We ran LAK on r²SCAN geometries on an In atom (bonded to 6 O; 2.55 Å from the defect) at interstitial H (charge -1; as a hydroxyl; nearest metals In at 2.5 Å, In at 2.7 Å, In at 2.7 Å, In at 2.7 Å and In at 2.8 Å) in amorphous In-Ga oxide (In:Ga = 2:1) (remark: such values missed their lab check, which had only other elements; a learned potential made the glass; metals trap two of the electrons, and in HSE06 such forms are almost never as stable as charge +1; includes a lasting rearrangement of the glass) and found that its quadrupole coupling C_Q of ¹¹⁵In is -156 MHz. We ran LAK on r²SCAN geometries on an In atom (bonded to 5 O; 3.09 Å from the defect) at interstitial H (charge -1; as H on metal; nearest metals In at 1.9 Å, In at 2.2 Å, Ga at 2.9 Å, Zn at 2.9 Å and In at 3.1 Å) in amorphous mixed oxide of indium, gallium and zinc in the atomic proportions 10:1:1 (remark: such values missed their lab check, which had only other elements; a learned potential made the glass; usually not the lowest form at this charge) and found that its quadrupole coupling C_Q of ¹¹⁵In is 229 MHz.